Calculated properties

crystal	space group	method	result
VOF3	Cmc21	r2SCAN+rVV10 shifted to the HSE06 gap	n∞ 1.89; optical permittivity ε_opt 3.57; index of refraction at 589 nm 1.94; zero-frequency electronic birefringence Δn(0) 0.053; optical anisotropy Δn (589 nm) 0.061; Abbe coefficient 25
KUCl5	C2/c	r2SCAN+U	E_hull 28 meV atom⁻¹; density 3.07 g/cm3
Sc2Ni2Zn	C2/c	r²SCAN	Sc-3d N(EF) per eV per Sc atom 0.81; Ni-3d N(EF) per eV per Ni atom 0.36; Zn-3d N(EF) per eV per Zn atom 0.012
Ba2ZnSn2	C2/m	r²SCAN	unscreened free-electron (Drude) plasma energy 1.61 eV; minimum Drude plasma frequency over polarization directions 0.82 eV; lowest plasmon excitation energy 10.06 eV; opaque-surface solar absorptance α_sol 56 %; visible light transmission (VLT) through a 10 nm film 29 %; spectral width of the hyperbolic regime 0.08 eV
Ca2ZnN2	C2/m	r2SCAN shifted to the HSE06 gap	n∞ 2.46; optical permittivity ε_opt 6.04; index of refraction at 589 nm 2.69; zero-frequency electronic birefringence Δn(0) 0.459; optical anisotropy Δn (589 nm) 0.868; direct-transition absorption onset at α = 1 × 10⁴ cm⁻¹ 1.35 eV
GdYCr2O8	I-4m2	r2SCAN+U	formation energy -2.77 eV atom⁻¹
Na2LiCrBr6	R3	HSE06	calculated VBM–CBM gap 3.26 eV
MgBeTe2	Pmn21	r2SCAN+rVV10	average Bader volume of Mg 7.4 Å3; average Bader volume of Be 3.2 Å3; average Bader volume of Te 49.6 Å3